- SnS (space group Pnma), (010) surface, 8.1 Å film: PBE ionization potential 5.10 eV; vs experiment: SnS (Pnma): ionisation energy 4.71 eV (single crystal, 300 K, XPS)
- gallium telluride (GaTe), neutral point defect V_Ga in a sheet, 36 atoms/cell: RPBE (remark: doubtful: the moment doesn't fit the electron count, so bands are partly filled on this k-mesh) cell spin magnetic moment 0.589 μ_B, highest spin magnetic moment among all atomic sites 0.178 μ_B
- ordered Sn0.5Si0.5O2 (space group No. 5): r2SCAN (remark: doubtful: it includes the strain energy of another functional's geometry) ΔHf -2.17 eV per atom
- Al6Ga (space group No. 12): LDA electronic DOS in a window of about ±0.2 eV centered on the Fermi energy 0.395 states/eV per atom